Simulation summary

When ordered Sn0.5Ge0.5 (space group C2/m, no. 12) is calculated with DFT-LDA, the lowest zone-centre optic mode frequency (negative when imaginary) is 45.10 cm^-1.

When CuK4CsO2Se (space group P4/mmm, no. 123) (uniaxial strain ∥ [001]: +1.5%, transverse dimensions constant) is calculated with r²SCAN, the lowest zone-centre optic mode frequency (negative when imaginary) is 50.86 cm^-1, the orientationally averaged electronic relative permittivity εr,∞ is 3.183 and the direction-averaged n(0) is 1.784.